First-principles data

[r2SCAN on HSE06 geometries] Si, interstitial Y atom, charge 0, spin 3/2, about Td symmetry, nucleus: Si with 4 Si at 2.35 Å, 5.97 Å from the atom with the most spin, mean of 12 alike (remark: the ground state is unsure; probably depends on the cell's size; the isotropic part lacks core polarization): isotropic ²⁹Si hyperfine parameter A_iso = -6.11 MHz, ²⁹Si anisotropic hyperfine parameter b (with A∥ = a + 2b) = -0.22 MHz